## elemental silicon, chromium at an interstitial site neighboring gold on a lattice site, charge 0, spin 3/2, about C3v symmetry, nucleus: Si with 4 Si at 2.36 to 2.42 Å and 1 Cr at 2.75 Å, 2.75 Å from the atom with the most spin, mean of 3 alike
DD-PBE0 on HSE06 geometries results
remark: may be spin-contaminated; sensitive to the k-mesh; the isotropic part lacks core polarization
isotropic ²⁹Si hyperfine coupling a: 2.44 MHz
axial ²⁹Si hyperfine coupling b (A∥ = a + 2b): -2.11 MHz